First-principles data

single Hf atom on suspended h-BN monolayer containing one Stone-Wales (5-7-7-5) defect (at the top of the penetration barrier) was studied in r2SCAN+rVV10 (remark: the atom heals the defect), where its E_def(sheet) equals 0.20 eV.
Within BEEF-vdW on rev-vdW-DF2 geometries, an ordered monolayer of the silanetriol C10H7F17O3Si (O-H* + R-Si(OH)3 → O-Si(OH)2R* + H2O, R = 1H,1H,2H,2H-perfluorodecyl) on α-quartz SiO2(10-10) with 7.6 vicinal silanols per nm² (3.82 molecules/nm², 1 per cell) (remark: this kind of calculation missed its lab check; such changes were mostly too negative; the silanes aren't cross-linked) is found to have a coating-induced vacuum level shift without band bending of 2.08 eV.
polar orthorhombic (Pca21) HfO2 with La on 12.5% of the cation sites, Si on 6.25% of the cation sites and compensating vacancies on 3.12% of the O sites (stress-free, one quasi-random Hf26La4Si2O62 cell) was studied in r2SCAN+rVV10, where its volume per cation site equals 34.40 Å^3 and its mean polar displacement of the anions from their fluorite sites equals 0.241 Å.
the gas-phase dissociative electron attachment e⁻ + CoCp(C4H6) → CoCp⁻ + 1,3-C4H6 (ligand: butadiene) was studied in PBE0-D3(BJ)//ωB97X-D3(BJ) (remark: not checked against measurements; a structure keeps a stray imaginary mode), where its thermochemical threshold at 0 K equals 1.52 eV.
Within r2SCAN+rVV10, one H2O molecule in vitreous La2Hf2O7 (at rest in the lowest-energy site of one cell, centered 2.39 Å from the nearest atom of the pristine glass, shortest contact H–O 1.41 Å) (remark: a learned potential made the glass; for the intact gas, which may also react with the glass; a lower site may be missing) is found to have a 7th largest harmonic wavenumber of the guest species with the host immobilized of 390 1/cm, a 8th largest harmonic wavenumber of the guest species with the host immobilized of 300 1/cm and a 9th largest harmonic wavenumber of the guest species with the host immobilized of 270 1/cm.
An O atom (bonded to 3 In and 1 Zn; 2.72 Å from the defect) at two interstitial H from a split H2 (charge 0; as one H on metal and a hydroxyl; the metals nearest to either H are Zn at 1.6 Å, In at 2.7 Å, In at 2.8 Å, Zn at 2.8 Å and In at 3.1 Å) in amorphous phase of In-Ga-Zn-O with 2:1:2 cation stoichiometry was studied in r²SCAN (remark: such values missed their lab check; a learned potential made the glass), where its ¹⁷O QCC (C_Q) equals -2.87 MHz and its quadrupolar asymmetry equals 0.77.
the gas-phase ion-pair formation e⁻ + Nb(O)H(OiPr)2 → NbO(OiPr)2⁺ + H⁻ + e⁻ was studied in r2SCAN-D4//ωB97X-D3(BJ) (remark: not checked against measurements), where its thermochemical threshold at 0 K equals 9.17 eV.
Within r²SCAN, a Zn atom (bonded to 5 O; to 4 O without the defect; 3.35 Å from the defect) at an O vacancy holding two H (charge 0; as two H on metals; the missing O was bonded to 2 Ga and 2 Zn; nearest metals Zn at 1.9 Å, Ga at 2.0 Å, Ga at 2.1 Å, Zn at 2.4 Å and Zn at 3.4 Å) in amorphous phase of In-Ga-Zn-O with 1:3:2 cation stoichiometry (remark: not checked against measurements; a learned potential made the glass; with the core hole its sign may differ) is found to have an initial-state Zn 1s binding energy relative to the average for zinc in the defect-free film of -0.22 eV and a change in the atom's initial-state Zn 1s binding energy on introducing the defect of -0.04 eV.
The band of the O-H stretch of OH bonded to Hf and two Zr (one mode per cell) at the reacting site before the step O-HfCl3* + H2O → O-HfCl2(OH)* + HCl (earlier: HfCl4 binds at O-H and loses Cl as HCl) on ZrO2(-111) (monoclinic, hydroxylated, 4.5 bridging OH/nm²) (simulation cell of 1.3 nm²) was studied in PBEsol, where its average bond length for the stretching mode equals 0.978 Å.
Within r2SCAN-D4//ωB97X-D3(BJ), the vapor-phase conversion of HfCl4 to Hf((CH3)3CNH)Cl3 by protonolysis with (CH3)3CNH2 (byproduct HCl) (remark: the same calculation in ωB97M-V missed its lab check on transition metals' reaction enthalpies) is found to have a ΔH of reaction at 298 K of 65.5 kJ mol⁻¹.
An O atom (bonded to 2 In and 1 Ga; 3.65 Å from the defect) at an O vacancy holding one H (charge -1; as H on metal; the missing O was bonded to 1 In, 1 Ga and 2 Zn; nearest metals Ga at 1.8 Å, Zn at 1.8 Å, In at 2.4 Å, Zn at 2.4 Å and Ga at 2.6 Å) in amorphous phase of In-Ga-Zn-O with 3:2:1 cation stoichiometry was studied in LAK on r2SCAN geometries (remark: such values missed their lab check; a learned potential made the glass; it may ionize in a larger cell; metals trap two of the electrons, and in HSE06 such forms are almost never as stable as charge +1), where its ¹⁷O QCC (C_Q) equals 3.23 MHz.
Within RPBE//rev-vdW-DF2, the decomposition of RuCl4* to RuCl3* + Cl* over aluminum-terminated RuAl(100) with preadsorbed hydrogen (16.7 atoms/nm²) (A = 1.07 nm²) (remark: the layer rearranges into a higher form than its reference, and a lower one may exist; it may split as it lands) is found to have a forward activation barrier from the adsorbed reactant of 0.68 eV.
Within r2SCAN with HSE06 band edges, interstitial ruthenium (Ru_i) in normal spinel magnesium aluminium oxide (remark: a lower state may be missing; an unsure finite-size correction) is found to have an E_ZPL (electron capture, initial charge +3) of 4.49 eV, an E_rel (e⁻ capture at q = +3) of 0.91 eV, a ⟨ħω⟩ (e⁻ capture, initial q = +3) of 87 meV, a classical barrier height Eb for radiationless electron capture at defect charge +3 of 3.50 eV and an emission FWHM at 300 K for electron capture in charge state +3 of 0.69 eV.
Cu1 Zn1 (#221) (sheared along [1-11] on (110), cell otherwise free to relax) was studied in r²SCAN, where its elastic strain energy per atom at a shear strain of 1.4% equals 0.1 meV atom⁻¹, its elastic strain energy per atom at a shear strain of 3.5% equals 0.6 meV atom⁻¹, its elastic strain energy per atom at a shear strain of 4.4% equals 1.0 meV atom⁻¹, its elastic strain energy per atom at a shear strain of 5.2% equals 1.5 meV atom⁻¹, its elastic strain energy per atom at a shear strain of 5.7% equals 1.7 meV atom⁻¹ and its elastic strain energy per atom at a shear strain of 6.1% equals 1.9 meV atom⁻¹.
Within HSE06, a potassium atom occupying a barium lattice site (KBa) in tetragonal perovskite barium titanium oxide (remark: the perfect host is probably unstable at 0 K; not checked against measurements) is found to have a most positive stable charge state of 1 e and a lowest thermodynamically stable charge state of -1 e.
Within LAK on r2SCAN geometries, an O atom (bonded to 3 Ga; 3.80 Å from the defect) at an O vacancy holding two H (charge +2; as one H on metal and a hydroxyl; the missing O was bonded to 1 In, 1 Ga and 1 Zn; nearest metals Ga at 2.0 Å, In at 2.2 Å, Zn at 2.2 Å, Ga at 3.2 Å and Ga at 3.8 Å) in amorphous phase of In-Ga-Zn-O with 1:4:1 cation stoichiometry (remark: such values missed their lab check; a learned potential made the glass) is found to have a ¹⁷O QCC (C_Q) of 4.96 MHz.
Within r²SCAN, an O atom (bonded to 4 In; 3.77 Å from the defect) at two interstitial H from a split H2 (charge 0; as one H on metal and a hydroxyl; the metals nearest to either H are In at 1.7 Å, In at 2.7 Å, In at 2.8 Å, In at 2.9 Å and In at 3.2 Å) in amorphous-phase In2O3 (remark: not checked against measurements; a learned potential made the glass; includes a lasting rearrangement of the glass; with the core hole its sign may differ) is found to have an initial-state O 1s binding energy relative to the average for oxygen in the defect-free film of 0.33 eV and a change in the atom's initial-state O 1s binding energy on introducing the defect of -0.04 eV.
P21/c HfO2 with 6.25% of the cations replaced by Gd, charge-balanced by O vacancies at 1.56% site concentration (polar-phase (001) in-plane lattice, ε∥ = +1%, this phase in its lowest-energy epitaxial orientation, single quasirandom Hf30Gd2O63 supercell) was studied in r2SCAN+rVV10 (remark: not checked against measurements), where its relative energy with respect to the ferroelectric Pca2_1 film equals -25.8 meV per formula unit.
an As vacancy near the interface of pseudomorphic Al0.25Ga0.75As on GaAs(001) (2.1 Å deep in Al0.25Ga0.75As from interface 1, site coordinated by 1 Al and 3 Ga) was studied in HSE06 (remark: one site in one model; a metastable level; not converged with the cell's size; this method missed its lab check), where its trap energy ET − Ev in GaAs band-edge reference, vertical transition -1 → -2 equals 1.62 eV, its E_rel (q: -1 → -2, after the vertical transition) equals 0.47 eV, its trap energy ET − Ev in GaAs band-edge reference, vertical transition -2 → -1 equals 0.72 eV, its E_rel (q: -2 → -1, after the vertical transition) equals 0.43 eV and its offset ΔQ of the potential energy minima in the configuration coordinate diagram, -1/-2 equals 6.0 amu^½ Å.
Within B3LYP-D4/C-PCM, TS3 for Ga–Sb cleavage by HBr in the GaSb cluster model Ga(OH)2(H2O)-SbH2 in aqueous solution (3 further explicit waters, etchant at 1 mol/L, its parts already together, a path on which the metal first binds the new group; at this point: Ga-Sb breaks) is found to have a Ga(central)–Sb(leaving) bond length of 3.007 Å and an imaginary-mode frequency νi (magnitude) of 66 1/cm.
A tantalum–tin defect pair (TaHf–SnHf) in monoclinic hafnium dioxide (#14) (lowest-energy configuration for each charge state) was studied in r²SCAN (remark: not checked against measurements), where its P_min (q = +1, EF at VBM), lowest principal value of the elastic dipole tensor Pij (P > 0 for expansion) equals -7.6 eV, its intermediate principal double-force moment of the defect (elastic dipole, positive = expansive), charge +1, Fermi level at the top of the valence band equals -4.8 eV and its largest principal value of the elastic dipole tensor in charge state +1 with the Fermi level at the VBM (positive for lattice expansion) equals 0.5 eV.
Within HSE06, Ga-doped polar orthorhombic Hf0.25Zr0.75O2 (Pca2₁) with Ga on 6.25% of cation sites and charge-compensating vacancies on 1.56% of O sites (fully relaxed, one Zr23Hf7Ga2O63 special quasirandom structure (SQS), single-domain, x_1 along the long axis and x_3 along P, with P referenced to fluorite) (remark: not checked against measurements) is found to have a C11 of 302 GPa, a C22 of 392 GPa, a C33 of 400 GPa, a C23 of 131 GPa, a C13 of 89 GPa and a C12 of 117 GPa.
Within PBEsol ΔSCF on r2SCAN+rVV10 geometries, a Cl atom (in Cl4W; bonded to W, and to Pt of the surface) of the adsorbed product of the step WCl5 → WCl4* + Cl* on bare Pt(111) (coverage 0.94 per nm²) (remark: not checked against measurements; the program warned about the relaxation's electronic state; the product may have lower forms) is found to have a ΔBE(Cl 2p3/2) vs. Cl bonded to H in HCl(g) (adsorbate-free surface work function Φ added) of -3.62 eV.
a shorted capacitor of wurtzite Al0.67Sc0.33N (0001) between Pt(111) electrodes (8 cation planes thick, ordered alloy with zigzag chains of the rarer cation, fcc Pt strained to fit the film, abrupt single-domain model, with Ga in place of all the outermost cations at its top interface, polarized away from the top interface) was studied in spin-polarized r2SCAN+rVV10 on geometries relaxed without spin (remark: the same calculation in HSE06 missed its lab check), where its n-type SBH (polarization away from the interface) equals 1.63 eV, its electron SBH at the interface on the head side of the polarization vector equals 2.21 eV, its p-type SBH (polarization away from the interface) equals 1.72 eV and its hole Schottky barrier height with polarization pointing toward the interface equals 1.14 eV.